GGA-PBEsol run on V₂Ir₃Al (P4/mmm), (110) slab, film 7.9 angstroms in thickness finished: work function φ = 4.90 eV